Simulation summary

MgPdAl [Pnma] | DFT (r2SCAN) | density: 5.25 g/cm³ | energy above competing phases: 24 meV/atom | cohesive energy: 3.78 eV/atom | states at Fermi level: 0.32 per eV per atom
MgBe2F6 [P43212] | DFT (r2SCAN) | computed band gap: 8.0 eV
Zn2PtO4 [Cm] | r²SCAN (on a learned potential's structures, which DFT didn't relax again where its forces were small, with any size correction from that potential's own relaxations) (remark: here with no correction for the supercell's size) | migration barrier for O by vacancies along the easiest path: 2.90 eV
(0 0 1) Sr2CdS3 surface [Pnma] | r²SCAN+rVV10 | surface energy: 0.6 J/m2
Ta3Cr3C [Fd-3m] | DFT (r2SCAN) | formation energy: -0.2 eV/atom
ThTc2B2 [Fddd] | DFT (r2SCAN) | volume: 15 Å³/atom
CsRbSn2P2 [Pmc21] | DFT (r2SCAN) | density: 4.15 g/cm³ | energy above competing phases: 20 meV/atom | cohesive energy: 2.88 eV/atom
(1 1 1) Ti2Pt2PbSn surface [P-4m2] | r²SCAN+rVV10 (remark: may be polar) | surface energy: 2.0 J/m2
Cd2InGaGe2N6 [P21] | DFT (r2SCAN) | shear modulus: 75 GPa | Young's modulus: 195 GPa
Nb15O37 [C2/m] | DFT (r2SCAN) | density: 4.51 g/cm³ | energy above competing phases: 2 meV/atom | states at Fermi level: 0.11 per eV per atom
Pd3Ti2Ta2O12 [C2/m] | r²SCAN+U | computed band gap: 0.6 eV
Y2Hf3Te2 [I4/mmm], compare: mixture | PBEsol against the same mixture relaxed again | energy in PBEsol above the mixture of its competing phases: 49 meV per atom
orthorhombic LaYO3 [Pnma], (001) surface | r²SCAN+rVV10 | surface energy: 1.4 J/m2
Sr4GeSi3O8(OH)8 [P2] | DD-r²SCANH with spin-orbit coupling | computed band gap: 8.6 eV
La4Cu2Te3 [C2/m], (20-3) surface | DFT (r2SCAN) | surface energy: 0.7 J/m2
LiBeSnPN4 [I-4] | a search for other structures (r²SCAN, from learned potentials' guesses) | height above the crystal of the lowest other structure that a search finds: 13 meV per atom
Ca7FeHf6N14 [P-1] | DFT (r2SCAN) | largest atomic moment: 3.31 μB | magnetisation: 0.00 T | lead of parallel spins over the best other order: -2 meV per magnetic atom
(1 3 0) Pa3O surface [Immm] | DFT (r2SCAN) | work function: 3.1 eV
ordered Ge0.875Si0.125 [R3m] | the study of doping limits (r²SCAN, against HSE06's band edges) | p-type doping limit above the valence-band top: -1.63 eV | n-type doping limit below the conduction-band bottom: -0.43 eV
MgPt3Sn5 [Imm2] | DFT (r2SCAN) | bulk modulus: 105 GPa
Cu3Ga3Si5P8S4 [I-4] | hybrid DFT (HSE06) | computed least direct gap: 1.91 eV | density: 3.50 g/cm³
Ba4Cu7Sc2AlO6 [Imm2] | DFT (r2SCAN) | energy above competing phases: 59 meV/atom | states at Fermi level: 0.21 per eV per atom
AgPdO2 [Pmmm] | DFT (r2SCAN) | shear modulus: 21 GPa | Young's modulus: 61 GPa
(0 0 1) ZrW3Zn surface [P4mm] | DFT (r2SCAN) | surface energy: 1.6 J/m2
kesterite Ag2ZnSiSe4, face: (0 0 1) | r²SCAN+rVV10 | surface energy of the lowest termination of (001): 0.50 J/m² | work function of the lowest termination of (001): 5.83 eV
Ba2Bi2O5 [P21/m] | r²SCAN+U | density: 6.62 g/cm³ | energy above competing phases: -24 meV/atom
(1 0 0) RaSrTi2O6 surface [Pm-3m] | r²SCAN+rVV10 | surface energy: 1.2 J/m2
(1 0 0) CaSnSiO5 surface [C2/c] | r²SCAN+rVV10 | ionization potential: 6.7 eV
Gd9BiO15 [P-1] | DFT (r2SCAN) | density: 8.24 g/cm³ | energy above competing phases: 51 meV/atom | cohesive energy: 6.68 eV/atom
Ca3Sn2GeTe6 [P-3m1] | HSE06+D3 | computed band gap: 1.3 eV
Sc8Ag4Ga3Sn [P4/mmm] | DFT (r2SCAN) | energy above competing phases: 53 meV/atom | cohesive energy: 3.95 eV/atom | states at Fermi level: 0.69 per eV per atom
NiHf8Si4Te8 [R-3m] | DFT (r2SCAN) | volume: 24 Å³/atom